A surface Hf atom (bonded to 5 O and N, and to F of the adsorbate; 1.3 Å below the adsorbate-free surface's top heavy atom) beside reacted NF3 (split into F2N (on N) and F (on Hf)) on amino-functionalized (001) facet of monoclinic-phase HfO<sub>2</sub>, carrying 3.8 NH<sub>2</sub> bridges and 3.8 OH bridges per nm² (adsorption density 0.95 nm⁻²) was studied in r2SCAN ΔSCF on r2SCAN+rVV10 geometries (remark: its lab check passed, but had no case like this; the surface is metastable, as it has a lower form; other products may be lower; less sure for a transition metal in a compound), where its Hf 4f7/2 CLS relative to the substrate component equals 0.12 eV, its initial-state component of the Hf 4f7/2 binding energy shift with respect to the substrate line equals -0.08 eV and its final-state term of ΔE<sub>B</sub>(Hf 4f7/2) relative to the substrate peak equals 0.20 eV.